formula	theory	remark	dissociation energy at 0 K [eV]
gas-phase elimination of atomic hydrogen from SiH₃(NCO)⁺ yielding SiH₂(NCO)⁺	ωB97M-V//ωB97X-D3(BJ)	not checked against measurements	0.60